one Al atom on free-standing monolayer 1H-MoS2 with two S vacancies, one in each face and as close as they can be, at 4% biaxial tension; RPBE on r2SCAN+rVV10 geometries (remark: the same calculation in r2SCAN+rVV10 missed its lab check); adsorption energy at the most stable site, relative to the isolated atom (positive = bound): 2.66 eV; ΔETS for atom permeation, referenced to the gas-phase atom: -0.86 eV; energy relative to an adatom on the pristine sheet at its deepest site: -1.07 eV; energy change from an adatom on the pristine sheet to the transition state for crossing the sheet: 0.73 eV
Cu (Fm-3m), O_i–O_i defect pair, 108-site cell, pair separation 4.30 Å, no common host neighbours, 6 Cu neighbours per O; r²SCAN (remark: not checked against measurements); binding energy of the complex (positive if association is favoured): 0.027 eV
Ru (P63/mmc), C-C pair (interstitial C), 96-site supercell, 4.28 Å apart, sharing no host neighbours, each C beside 6 Ru; r²SCAN (remark: not checked against measurements; may not be converged with the cell's size; may not be converged with the k-mesh); binding energy of the complex (positive if association is favoured): 0.031 eV
one Au atom on a substrate-free 1H-WS2 single layer with an isolated S vacancy in the upper atomic plane of S; HSE06+rVV10 on r2SCAN+rVV10 geometries (remark: the same calculation in r2SCAN+rVV10 missed its lab check); adsorption energy at the most stable site, relative to the isolated atom (positive = bound): 2.93 eV; ΔETS for atom permeation, referenced to the gas-phase atom: 3.71 eV; energy relative to an adatom on the pristine sheet at its deepest site: -2.20 eV; energy change from an adatom on the pristine sheet to the transition state for crossing the sheet: 4.44 eV
one Ni atom on suspended single-layer 1H-WS2 with two vertically aligned S vacancies, one per face; RPBE on r2SCAN+rVV10 geometries (remark: the same calculation in r2SCAN+rVV10 missed its lab check); adsorption energy at the most stable site, relative to the isolated atom (positive = bound): 3.36 eV; ΔETS for atom permeation, referenced to the gas-phase atom: -0.32 eV; energy relative to an adatom on the pristine sheet at its deepest site: -0.99 eV; energy change from an adatom on the pristine sheet to the transition state for crossing the sheet: 2.05 eV
one lead atom on a suspended hexagonal BN single layer containing a double vacancy; HSE06+rVV10 on r2SCAN+rVV10 geometries (remark: the same calculation in r2SCAN+rVV10 missed its lab check); adsorption energy at the most stable site, relative to the isolated atom (positive = bound): 6.33 eV; ΔETS for atom permeation, referenced to the gas-phase atom: -4.05 eV; energy relative to an adatom on the pristine sheet at its deepest site: -5.82 eV; energy change from an adatom on the pristine sheet to the transition state for crossing the sheet: -3.55 eV
h-BN monolayer, free-standing, with a 21.8° tilt grain boundary of 5- and 7-membered rings with like-atom N-N bonds, and one Ru atom; RPBE on r2SCAN+rVV10 geometries (remark: the same calculation in r2SCAN+rVV10 missed its lab check); adsorption energy at the most stable site, relative to the isolated atom (positive = bound): 1.72 eV; energy relative to an adatom on the pristine sheet at its deepest site: -1.37 eV
single Hf atom on free-standing graphene with a C monovacancy whose 3 edge atoms are substituted by N; HSE06+rVV10 on r2SCAN+rVV10 geometries (remark: the same calculation in r2SCAN+rVV10 missed its lab check); adsorption energy at the most stable site, relative to the isolated atom (positive = bound): 6.55 eV; ΔETS for atom permeation, referenced to the gas-phase atom: -4.42 eV; energy relative to an adatom on the pristine sheet at its deepest site: -4.92 eV; energy change from an adatom on the pristine sheet to the transition state for crossing the sheet: -2.80 eV
isolated In atom on a suspended pristine 1T-ZrS2 monolayer; r2SCAN+rVV10 (remark: this method missed its lab check); adsorption energy at the most stable site, relative to the isolated atom (positive = bound): 2.48 eV; energy at the most stable site relative to bulk In: 0.17 eV
single Na atom on freestanding 1H-WS2 monolayer with two adjacent S vacancies in the top S layer; HSE06+rVV10 on r2SCAN+rVV10 geometries (remark: the same calculation in r2SCAN+rVV10 missed its lab check); adsorption energy at the most stable site, relative to the isolated atom (positive = bound): 2.25 eV; ΔETS for atom permeation, referenced to the gas-phase atom: 5.48 eV; energy relative to an adatom on the pristine sheet at its deepest site: -1.29 eV; energy change from an adatom on the pristine sheet to the transition state for crossing the sheet: 6.44 eV
one Na atom on free-standing monolayer h-BN with a single N vacancy; rev-vdW-DF2 on r2SCAN+rVV10 geometries (remark: the same calculation in r2SCAN+rVV10 missed its lab check); adsorption energy at the most stable site, relative to the isolated atom (positive = bound): 1.07 eV; ΔETS for atom permeation, referenced to the gas-phase atom: 3.69 eV; energy relative to an adatom on the pristine sheet at its deepest site: -0.92 eV; energy change from an adatom on the pristine sheet to the transition state for crossing the sheet: 3.84 eV
Al (Fm-3m), F_Al–O_i pair (with F off-center), supercell with 108 lattice sites; PBEsol on rescaled r2SCAN geometries (remark: not checked against measurements; takes r2SCAN's k-mesh correction, which is too large for this functional; may include binding to the vacancy beside F; the interaction reaches far, so further shells and periodic images may matter); binding energy (most stable structure identified, positive for attraction and negative for repulsion): 0.306 eV
one Y atom on free-standing monolayer h-BN with a divacancy; r2SCAN+rVV10 (remark: this method missed its lab check); adsorption energy at the most stable site, relative to the isolated atom (positive = bound): 8.51 eV; ΔETS for atom permeation, referenced to the gas-phase atom: -6.42 eV; energy at the most stable site relative to bulk Y: -4.17 eV; ΔETS for passing through the sheet (ref. bulk Y): -2.09 eV; energy relative to an adatom on the pristine sheet at its deepest site: -7.89 eV; energy change from an adatom on the pristine sheet to the transition state for crossing the sheet: -5.81 eV
single Sn atom on free-standing monolayer 1H-WS2 with a V_WS3 vacancy complex (one W and three neighbouring S, cut from the upper face); HSE06+rVV10 on r2SCAN+rVV10 geometries (remark: the same calculation in r2SCAN+rVV10 missed its lab check); adsorption energy at the most stable site, relative to the isolated atom (positive = bound): 3.39 eV; ΔETS for atom permeation, referenced to the gas-phase atom: -2.66 eV; energy relative to an adatom on the pristine sheet at its deepest site: -2.40 eV; energy change from an adatom on the pristine sheet to the transition state for crossing the sheet: -1.68 eV
single platinum adatom on a suspended pristine graphene membrane; HSE06+rVV10 on r2SCAN+rVV10 geometries (remark: the same calculation in r2SCAN+rVV10 missed its lab check); adsorption energy at the most stable site, relative to the isolated atom (positive = bound): 1.60 eV; ΔETS for atom permeation, referenced to the gas-phase atom: 8.32 eV
one Mo atom on suspended single-layer 1H-NbS2 with two vertically aligned S vacancies, one per face; rev-vdW-DF2 (remark: the same calculation in r2SCAN+rVV10 missed its lab check); adsorption energy at the most stable site, relative to the isolated atom (positive = bound): 5.80 eV; ΔETS for atom permeation, referenced to the gas-phase atom: -3.79 eV; energy at the most stable site relative to bulk Mo: 0.96 eV; ΔETS for passing through the sheet (ref. bulk Mo): 2.97 eV; energy relative to an adatom on the pristine sheet at its deepest site: -0.29 eV; energy change from an adatom on the pristine sheet to the transition state for crossing the sheet: 1.71 eV
Cs adatom on porous free-standing graphene lacking one six-atom ring, with 6 in-plane N atoms taking the place of the rim atoms; r2SCAN+rVV10 (remark: this method missed its lab check); adsorption energy at the most stable site, relative to the isolated atom (positive = bound): 4.52 eV; ΔETS for atom permeation, referenced to the gas-phase atom: -3.95 eV; energy at the most stable site relative to bulk Cs: -3.74 eV; ΔETS for passing through the sheet (ref. bulk Cs): -3.17 eV; energy relative to an adatom on the pristine sheet at its deepest site: -2.77 eV; energy change from an adatom on the pristine sheet to the transition state for crossing the sheet: -2.20 eV
one Rh atom on suspended single-layer 1H-MoS2 with one O substituting for S on the upper side; HSE06+rVV10 on r2SCAN+rVV10 geometries (remark: the same calculation in r2SCAN+rVV10 missed its lab check); adsorption energy at the most stable site, relative to the isolated atom (positive = bound): 2.62 eV; ΔETS for atom permeation, referenced to the gas-phase atom: 0.99 eV; energy relative to an adatom on the pristine sheet at its deepest site: 0.02 eV; energy change from an adatom on the pristine sheet to the transition state for crossing the sheet: 3.63 eV
one Ni atom on free-standing graphene with a divacancy rebuilt as three pentagons and three heptagons; rev-vdW-DF2 on r2SCAN+rVV10 geometries (remark: the same calculation in r2SCAN+rVV10 missed its lab check); adsorption energy at the most stable site, relative to the isolated atom (positive = bound): 2.39 eV; ΔETS for atom permeation, referenced to the gas-phase atom: 0.06 eV; energy relative to an adatom on the pristine sheet at its deepest site: -0.88 eV; energy change from an adatom on the pristine sheet to the transition state for crossing the sheet: 1.57 eV
one Sb atom on free-standing graphene with a six-atom hole (one ring) whose 6 rim atoms are replaced by O; HSE06+rVV10 on r2SCAN+rVV10 geometries (remark: the same calculation in r2SCAN+rVV10 missed its lab check); adsorption energy at the most stable site, relative to the isolated atom (positive = bound): 0.21 eV; ΔETS for atom permeation, referenced to the gas-phase atom: 1.33 eV; energy relative to an adatom on the pristine sheet at its deepest site: -0.02 eV; energy change from an adatom on the pristine sheet to the transition state for crossing the sheet: 1.53 eV
isolated Co atom on a suspended pristine 1T-HfSe2 monolayer; r2SCAN+rVV10 (remark: this method missed its lab check); adsorption energy at the most stable site, relative to the isolated atom (positive = bound): 3.58 eV; ΔETS for atom permeation, referenced to the gas-phase atom: -1.69 eV; energy at the most stable site relative to bulk Co: 1.32 eV; ΔETS for passing through the sheet (ref. bulk Co): 3.20 eV
one Mo atom on a free-standing octahedral (1T) ZrS2 monolayer missing one S atom from its upper face; HSE06+rVV10 on r2SCAN+rVV10 geometries (remark: the same calculation in r2SCAN+rVV10 missed its lab check); adsorption energy at the most stable site, relative to the isolated atom (positive = bound): 4.15 eV; energy relative to an adatom on the pristine sheet at its deepest site: -0.64 eV
one Sn atom on a free-standing octahedral (1T) TiS2 monolayer missing one S atom from its upper face; r2SCAN+rVV10 (remark: this method missed its lab check); adsorption energy at the most stable site, relative to the isolated atom (positive = bound): 3.21 eV; ΔETS for atom permeation, referenced to the gas-phase atom: 0.08 eV; energy at the most stable site relative to bulk Sn: 0.18 eV; ΔETS for passing through the sheet (ref. bulk Sn): 3.47 eV; energy relative to an adatom on the pristine sheet at its deepest site: 0.24 eV; energy change from an adatom on the pristine sheet to the transition state for crossing the sheet: 3.52 eV
one Cr atom on free-standing graphene with a six-atom hole (one ring); HSE06+rVV10 on r2SCAN+rVV10 geometries (remark: the same calculation in r2SCAN+rVV10 missed its lab check); adsorption energy at the most stable site, relative to the isolated atom (positive = bound): 5.96 eV; energy relative to an adatom on the pristine sheet at its deepest site: -5.70 eV